When the (010) surface plane of monoclinic CaLu5Sc5SiO18 (Cm) is calculated with r²SCAN, the surface formation energy is 1.34 J m-2.